First-principles data

compound, space group, theory, remark, mixing energy relative to WO3 and MoO3 in the P6/mmm structure [meV per atom]
MoW2O9, "Cmmm, No. 65", r²SCANh, doubtful: it includes the strain energy of another functional's geometry, 0.997